Calculations on the (Va_N + Va_Si) complex in β-Si₃N₄ [P6₃/m] (charge 0, spin 1/2, on the N site with 3 Si at a mean 1.73 Å, about Cs symmetry, nucleus: Si with 4 N at 1.62 to 1.78 Å, 3.39 Å from the atom with the most spin, mean of 2 alike) with DD-PBE0 on HSE06 geometries yield a Voronoi spin population of the atom of 0.000 electrons.
With r²SCAN on HSE06 geometries, we obtain for the (S_Si + Oᵢ) complex in Si (charge +1, spin 1/2, about C1 symmetry, nucleus: Si with 4 Si at 2.35 to 2.36 Å, 3.66 Å from the atom with the most spin) a Voronoi spin population of the atom of 0.026 electrons.
With DD-PBE0 on HSE06 geometries, we obtain for the (Va_Ge + Va_Si) complex in zinc-blende Si₀.₅Ge₀.₅ (an ordered alloy, charge -1, spin 1/2, about C1 symmetry, nucleus: Ge with 3 Si at 2.41 to 2.49 Å, 3.61 Å from the atom with the most spin) (remark: the ground state is unsure; sensitive to the k-mesh) a Voronoi spin population of the atom of 0.171 electrons.
Calculations on the (Va_O + Va_Si) complex in α-quartz SiO₂ (charge +1, spin 1/2, about C1 symmetry, nucleus: Si with 4 O at 1.60 to 1.64 Å, 4.33 Å from the atom with the most spin) with r²SCAN on HSE06 geometries (remark: this charge is never the stable one) yield a Voronoi spin population of the atom of -0.001 electrons.
Calculations on As on Si's site next to interstitial H in 4H-SiC [P63mc] (4H polytype, charge +1, spin 1/2, on the quasi-cubic site of Si, about Cs symmetry, nucleus: Si with 4 C at 1.87 Å and 1 H at 1.94 Å, 3.26 Å from the atom with the most spin) with HSE06 hybrid DFT (remark: this charge is never the stable one) yield a Voronoi spin population of the atom of 0.022 electrons, an atomic s spin population ρ_s (PAW sphere) of 0.005 electrons, a net p-electron spin within the atom's projector augmented-wave sphere of 0.007 electrons and an atomic d spin population ρ_d (PAW sphere) of 0.004 electrons.
Calculations on the Moᵢ defect in m-HfO₂ (charge -3, spin 1/2, about C1 symmetry, nucleus: Hf with 7 O at 2.06 to 2.34 Å and 1 Mo at 2.73 Å, 2.73 Å from the atom with the most spin) with DD-PBE0 on HSE06 geometries (remark: this charge is never the stable one) yield a Voronoi spin population of the atom of 0.052 electrons.
With PBEsol on HSE06 geometries, we obtain for the Fe_Hf defect in monoclinic ordered Hf₀.₅Zr₀.₅O₂ [Pc] (polar orthorhombic phase, Hf and Zr in alternate (001) planes, charge -1, spin 5/2, about C1 symmetry, nucleus: Hf with 7 O at 2.03 to 2.30 Å, 3.71 Å from the atom with the most spin) a Voronoi spin population of the atom of 0.007 electrons.
With DD-PBE0 on HSE06 geometries, we obtain for Fe on Si's site in Si2N2O [Cmc21] (charge -2, spin 2, about C1 symmetry, nucleus: Si with 3 N at 1.64 to 1.75 Å and 1 O at 1.65 Å, 2.97 Å from the atom with the most spin) a Voronoi spin population of the atom of 0.011 electrons.
With r²SCAN on HSE06 geometries, we obtain for the (Va_La + Va_O) complex in hexagonal La₂O₃ (charge -2, spin 1/2, on the O site with 4 La at a mean 2.39 Å, about Cs symmetry, nucleus: La with 7 O at 2.35 to 2.71 Å, 3.95 Å from the atom with the most spin, mean of 2 alike) a Voronoi spin population of the atom of 0.002 electrons.
With HSE06 hybrid DFT, we obtain for the N_O defect in zircon-type HfSiO₄ (charge 0, spin 1/2, about Cs symmetry, nucleus: Si with 3 O at 1.62 Å and 1 N at 1.71 Å, 1.71 Å from the atom with the most spin) a Voronoi spin population of the atom of 0.015 electrons, an atomic s spin population ρ_s (PAW sphere) of -0.004 electrons, a net p-electron spin within the atom's projector augmented-wave sphere of -0.005 electrons and an atomic d spin population ρ_d (PAW sphere) of 0.009 electrons.
With r²SCAN on HSE06 geometries, we obtain for the Alᵢ defect in corundum (Al₂O₃) (charge 0, spin 1/2, about C3 symmetry, nucleus: O with 3 Al at 1.75 to 1.80 Å, 2.94 Å from the atom with the most spin, mean of 3 alike) (remark: the state is in doubt) a Voronoi spin population of the atom of 0.050 electrons.